DFT results

transition-state theory on r2SCAN+rVV10 predicts that tricarbonyl(cycloheptatriene)molybdenum adsorbed on a full inhibitor layer of pyridine (bound by pyridine → C5H4N* + ½ H2; 4.5 per nm²) on bare TiN(100) (1.78 nm² cell, gas at 10 Pa) (remark: not checked against measurements; its electronic state is in doubt; with estimated vibrations) has a log10 of the fractional coverage of physisorbed or chemisorbed intact molecules in equilibrium with the gas at 250 °C, not counting reactions of -9.0. r2SCAN+rVV10 gives the reaction F* + HfCp(NMe2)3 → NMe2* + Hf(C5H5)F(NMe2)2 (HfCp(NMe2)3 = (cyclopentadienyl)tris(dimethylamido)hafnium) on amorphous HfO₂ with 6.7 × 10¹⁴ F atoms/cm² (slab cell with a surface area of 1.19 nm²) (remark: this method missed its lab check on barriers; one patch of a glass that a learned potential made; the saddle may be that of another motion; the slab has a lower form) an activation energy Ea referenced to the adsorbed state of 1.13 eV and a ΔETS (vs. separated reactants) of -1.25 eV. r2SCAN+rVV10 predicts that the reaction [C4H9S]* + MoO2Br2 → Br* + [C4H9S]MoO2Br* at a full inhibitor layer of butanethiol (bound by BuSH → C4H9S* + ½ H2; 6.1 per nm²), less one molecule per cell, on clean tungsten (110) surface (slab cell with a surface area of 1.48 nm²) (remark: not checked against measurements; the reference layer relaxed to a lower form; the top may be a constrained point on the way into the layer) has a ΔETS (vs. separated reactants) of -0.59 eV. optB88-vdW//r2SCAN+rVV10 gives the reaction O-H* + MoCl5 → O-MoCl4* + HCl at a full inhibitor layer of benzoic acid (bound by PhCOOH + OH* → C7H5O2* + H2O; 3.4 per nm²), less one molecule per cell, on amorphous SiO₂ surface with an OH density of 4.1 nm⁻² (slab cell with a surface area of 1.45 nm²) (remark: not checked against measurements; one patch of a glass that a learned potential made; the slab has a lower form) a ΔETS (vs. separated reactants) of 0.27 eV, an activation energy Ea referenced to the adsorbed state of 1.76 eV, a shift of the transition-state energy by the inhibitor, inhibited less uninhibited surface, each at its best site of 0.89 eV, a ΔE_rxn (separated reactants → adsorbed products) of -0.05 eV and a reaction energy including product desorption, relative to the separated reactants of 0.05 eV. optB88-vdW//r2SCAN+rVV10 predicts that the reaction HfCl4 → HfCl3* + Cl* at a full inhibitor layer of imidazole (bound by imidazole → C3H3N2* + ½ H2; 4.4 per nm²) on clean ruthenium (0001) surface (slab cell with a surface area of 1.57 nm²) (remark: not checked against measurements; the inhibitors move aside, over an unknown barrier) has a ΔE_rxn (separated reactants → adsorbed products) of -1.46 eV.